First-principles data

crystal, case, theory, remark, "log10 of the pre-exponential factor in s⁻¹ at 25 °C, including the zero-point contribution", "log10(k/s⁻¹) at 400 °C, with the molecule already next to the bond", "log10 of the reaction rate per bond in s⁻¹ at 400 °C, in equilibrium with the gas at 1 bar", "log10 of the pre-exponential factor in s⁻¹ at 400 °C, including the zero-point contribution", "log10(k/s⁻¹) at 900 °C, with the molecule already next to the bond", "log10 of the reaction rate per bond in s⁻¹ at 900 °C, in equilibrium with the gas at 1 bar"
"amorphous silicon nitride with excess silicon and 13 at.% incorporated H (SiN:H, simulated as Si52N56H16)", "reaction Si-H + NH3 → Si-NH2 + H2 of one molecule with one Si-H bond, at one 1.48 Å bond picked as typical, with the attacked Si bonded to H at 1.48, N at 1.75, N at 1.76 and Si at 2.25 Å, and the leaving H to 1 Si", transition-state theory on r2SCAN+rVV10, not checked against measurements; the glass is a bond-switching model; no tunnelling or back reaction, 14.4, 0.1, -5.1, 13.0, 5.1, -0.9